Computed values

A nearest-neighbor N_{O}–Hᵢ pair in cubic Sc₂O₃ in #206 (charge 0, atom: O with 4 Sc at 2.06 to 2.19 Å, 2.7 Å from the defect) was studied in DFT (r2SCAN), where its Bader charge of O (ground state) equals -1.39 e and its change in the Bader charge of O (from the perfect crystal) equals -0.01 e. Within DFT (r2SCAN), an In atom (bonded to 6 O and 1 H; to 6 O without the defect; 2.04 Å from the defect) at interstitial H (charge -1; as H on metal; nearest metals Zn at 1.6 Å, In at 2.0 Å, In at 2.7 Å, Zn at 2.7 Å and Zn at 2.8 Å) in amorphous In-Zn mixed oxide with a molar In-to-Zn ratio of 1:1 (remark: such values missed their lab check, which had only other elements; a learned potential made the glass; usually not the lowest form at this charge; includes a lasting rearrangement of the glass) is found to have a quadrupole coupling C_Q of ¹¹⁵In of -114 MHz and a field-gradient asymmetry η of 0.88. the reaction SiHCl₃* → SiCl₃* + H* on Ru/Si-terminated CsCl-type RuSi(110) precovered with 12.3 O per nm² (surface cell area 0.97 nm²) was studied in RPBE//rev-vdW-DF2 (remark: the layer has a lower arrangement that the search missed; the barrier may be too high, as the path starts above the reactants' lowest state; the surface itself rearranges; counts from the reactant's rearranged layer; the top may be too high, as its layer is in a higher form than the reactant's; the search may have missed a lower arrangement of the layer; may include a further rebuilding of the surface; the clean surface's value is doubtful), where its energy of the transition state less that on the clean surface, both relative to the gas equals 2.10 eV. Within TASK on r2SCAN geometries, AlAs (space group F-43m) doped with 6.8×10²⁰ cm⁻³ C occupying 3.12% of the As sublattice (periodic dopants in the neutral charge state, lattice vectors of the r2SCAN-relaxed undoped host, spin-orbit effects omitted) (remark: not checked against measurements) is found to have a number of free holes per dopant of 1. Within RPBE//rev-vdW-DF2, Rh(Me-amd)(CO)2 adsorbed on Rh(111) precovered with 15.9 Zn per nm² (1.57 nm² cell, Me-amd: N,N'-dimethylacetamidinate) (remark: the same calculation in rev-vdW-DF2 missed its lab check on clean surfaces) is found to have an adsorption energy (negative if bound) of 0.53 eV. The etch step ClF3(g) → Cl (on 1 P) + F (on 1 Ga and 1 P) + 2 F (each on 1 Ga), with the surface's Ga-P parted (ClF3 breaking its Cl-F bond) on clean GaP(110) slab (1.25 nm² surface cell) was studied in rev-vdW-DF2//r2SCAN+rVV10 (remark: not checked against measurements), where its reaction energy (from the separated reactants to the product) equals -7.56 eV. Within rev-vdW-DF2, atomic Al adsorbed on Al/Ir-terminated IrAl(110) precovered with 9.8 Al per nm² (surface cell area 1.02 nm²) (remark: the search may have missed a lower arrangement of the layer) is found to have a shortest bond from adsorbate Al to surface Al of 2.66 Å and a shortest bond from adsorbate Al to surface Ir of 3.12 Å. The reaction O-H* + O-InMe(dmp)* → (O)2In(dmp)* + CH4 (later ligand exchange; following O-H* + InMe2(dmp) → O-InMe(dmp)* + CH4; the grafted In is bonded to one O and one OH of the surface; dmp = 3-dimethylaminopropyl) on hydroxylated bixbyite In2O3(111), with 3.4 bridging OH per nm² (1.78 nm² cell) was studied in r2SCAN+rVV10, where its zero-point correction to the activation barrier equals -0.05 eV. Within RPBE//rev-vdW-DF2, the reaction Si3H8* → SiH3SiH2* + SiH3* on Si-terminated IrSi(011) (axes b < a < c) precovered with 4.4 PF3 per nm² (surface cell area 1.57 nm²) (remark: not checked against measurements; the surface itself rearranges; a bond is so stretched that an adsorbate may be little more than its pieces; an adsorbed state may be short-lived) is found to have a reaction energy (each species adsorbed separately) of 1.28 eV. Within hybrid DFT (HSE06), Nb on W's site beside O on Se's site in free-standing monolayer 2H-WSe2 (remark: such sites, shapes and spins missed their lab check) is found to have a Bader charge of the Nb atom (charge -1) of 1.63 e, a distance from the O atom to its nearest neighbour, W (charge -1) of 2.04 Å and a Bader charge of the O atom (charge -1) of -1.19 e. Within ωB97M-V//r2SCAN+rVV10, AlEt3 adsorbed on bare GaN(10-10) (not dissociated, surface concentration 1.01E14 cm-2) (remark: not checked against measurements; counts from the monomer, though the vapour can be largely dimers; at best metastable, as a reacted form is lower in r2SCAN+rVV10) is found to have an adsorption energy (negative if bound) of -2.96 eV. An In atom (bonded to 5 O; 2.87 Å from the defect) at an O vacancy holding one H (charge +1; as H on metal; the missing O was bonded to 2 In and 2 Zn; nearest metals Zn at 2.0 Å, Zn at 2.0 Å, In at 2.2 Å, In at 2.9 Å and Zn at 3.2 Å) in amorphous In-Zn mixed oxide with a molar In-to-Zn ratio of 1:5 was studied in DFT (r2SCAN) (remark: not checked against measurements; a learned potential made the glass; without the cell's charged background, about 0.2 eV higher per unit of positive charge; with the core hole its sign may differ), where its initial-state In 1s binding-energy shift (relative to its element's mean in the defect-free film) equals 0.40 eV and its initial-state In 1s binding-energy shift (relative to the same atom without the defect) equals 0.08 eV. Within DFT (r2SCAN), InAs (F-43m) with a substitutional mercury concentration of 1.1×10²¹ cm⁻³ (6.25% of the indium sublattice) (periodically repeated neutral impurity, at the pure host's r2SCAN+rVV10 lattice constants, SOC not included) (remark: not checked against measurements) is found to have a Fermi level below the valence band edge (undoped host with as many holes in rigid bands) of 0.282 eV and a density of states at the Fermi level (undoped host with as many holes in rigid bands) of 6.3e+21 per eV per cm³. Within r2SCAN on HSE06 geometries, the Fe_{C} defect in C in #227 (charge +1, spin 1/2, about D2d symmetry, nucleus: C with 4 C at 1.51 to 1.55 Å, 2.56 Å from the atom with the most spin, mean of 8 alike) is found to have a net spin on the atom (in its Voronoi cell) of 0.003 electrons. Within r2SCAN molecular dynamics, the recoil ejection of MoF from the surface of F-modified Mo(100) (5.1 F nm⁻² added to the bare surface) (recoil of 7.331 eV along the outward normal given to the entire MoF group with the ligands it shares with neighbours, 9 Mo–Mo and 1 F–Mo surface bonds, Mo 1.48 Å beneath the top atom, cell area 0.79 nm², 0 K, one trajectory) is found to have a magnetic moment within the MoF's atomic spheres (at 186.34 fs) of 3.97 μB and a magnetic moment within the MoF's atomic spheres (at 238.65 fs) of 4.00 μB. An O vacancy with one H 2.7 Å away (charge 0; as H on metal; the missing O was bonded to 1 In and 3 Zn; the metals nearest to the vacant site are Zn at 1.8 Å, Zn at 1.9 Å, Zn at 1.9 Å, In at 2.6 Å and In at 2.9 Å) in amorphous In-Zn oxide (In:Zn = 1:2) was studied in DFT (r2SCAN) (remark: not checked against measurements; a learned potential made the glass; it may ionize in a larger cell; this form is never the stable one in HSE06), where its standard deviation of the whole ESR pattern from In, Ga and H hyperfine splittings equals 19.4 mT, its standard deviation of the whole ESR pattern from In, Ga and H hyperfine splittings (without the nucleus that adds most) equals 15.5 mT and its participation ratio of the spin (as a share of a cell of about 160 atoms) equals 0.077. the gas-phase ion-pair formation e⁻ + Ti(NH2)3(NMe2) → Ti(NH2)2(NMe2)⁺ + NH2⁻ + e⁻ was studied in CCSD(T)//ωB97X-D3(BJ) (remark: not checked against measurements), where its thermochemical threshold energy at 0 K equals 9.15 eV. Within ωB97M-V/C-PCM//B3LYP-D4, the aqueous cleavage of the Si-N bond of SiF3-N(SiH3)2 (a cluster model of silicon nitride) by F⁻ (4 further explicit waters, etchant at 1 mol/L, associative path) (remark: this method missed its lab check) is found to have a Gibbs energy of the fourth transition state relative to the separated reactants (Si-N breaks, 25 °C) of -38.1 kJ/mol and a Gibbs energy of the product complex relative to the separated reactants (25 °C) of -63.8 kJ/mol. An O atom (bonded to 1 H at 0.96 Å, 1 In at 2.14 Å and 1 Zn at 2.26 Å; bonded to the added H; 4.7 Å into the amorphous InGaZnO4 from the interface) at C on O's site with added H (charge +5; 2.7 Å into the amorphous InGaZnO4 from the interface) in a stack of non-crystalline Al₂O₃ layer over a non-crystalline InGaZnO₄ underlayer was studied in r2SCAN ΔSCF on HSE06 geometries (remark: atoms' shifts narrowly missed their lab check; one small model of the interface; includes a wider rearrangement of the stack; atoms move off their sites), where its core-level O 1s binding-energy shift (relative to the same atom without the defect) equals 2.25 eV. Within LAK ΔSCF on r2SCAN geometries, a Ga atom (neighbours O at 1.82, 1.83, 1.88 and 1.89 Å; nearest metal Zn at 2.85 Å; 3.8 Å from the defect) at interstitial H (charge +1; as a hydroxyl; nearest metals Ga at 2.3 Å, Zn at 2.6 Å, Zn at 2.6 Å, Ga at 3.0 Å and Zn at 3.3 Å) in amorphous Ga-Zn mixed oxide with a molar Ga-to-Zn ratio of 2:1 (remark: not checked against measurements; a learned potential made the glass; without the cell's charged background, about 0.2 eV higher per unit of positive charge) is found to have a core-level Ga 2p binding-energy shift (relative to its element's mean in the defect-free film) of 0.31 eV. The band of the bend of GeH bonded to three Ge (2 modes per cell) at the reacting site after the step SiH3CH3(g) → SiH2CH3* + H* (at the two atoms of one dimer (bare Ge and bare Ge)) on bare germanium (001) surface with a 2×1 reconstruction (cell area 2.6 nm²) was studied in rev-vdW-DF2 (remark: the product may have lower forms), where its harmonic wavenumber (intensity-weighted mean) equals 522 cm-1. SiBrI₃ adsorbed on Si-terminated ZrSi₂(021) (axes c < a < b) was studied in rev-vdW-DF2 (remark: this method missed its lab check on binding energies; an adsorbed state has a lower form, perhaps behind a barrier; some starts fell apart, so it may be short-lived), where its harmonic free energy of adsorption at 10 Pa (200 °C) equals 0.31 eV, its harmonic free energy of adsorption at 10 Pa (300 °C) equals 0.57 eV and its harmonic free energy of adsorption at 10 Pa (400 °C) equals 0.82 eV. Ti on Hf's site next to interstitial N in monoclinic HfO2 in P21/c (net spin 0 μB at charge -1 and 1 μB at charge -2, in a metastable form at charge -1) was studied in hybrid DFT (HSE06) (remark: one charge is never the lowest (negative U)), where its mass-weighted displacement ΔQ between the charge states (-1/-2) equals 1.61 amu^½ Å and its largest displacement of an atom between the charge states (-1/-2) equals 0.12 Å. Within r2SCAN+rVV10 with HSE06 band edges, the C_{Te} defect in Bi3 Sb1 Te6 in #166 (ordered alloy, 6c site with 3 Bi nearest neighbors at an average distance of 3.07 Å) (remark: a lower state may be missing; this method missed its lab check on levels) is found to have a zero phonon line (electron capture at charge -1) of 0.42 eV, a relaxation energy (electron capture at charge -1) of 0.30 eV, a mean phonon energy (electron capture at charge -1) of 13 meV, a lower bound on the Huang Rhys factor (electron capture at charge -1) of 23.7 and a classical barrier to nonradiative capture (electron capture at charge -1) of 0.01 eV.